Crystal & Symmetry & lab value & Theory & Calculated band-gap energy [eV] \\
\hline
cubic dicopper oxide (Cu$_{2}$O) & Pn$\bar{3}$m, cubic & band gap = 2.2 eV (direct) & PBEsol+D3(BJ) & 0.5 \\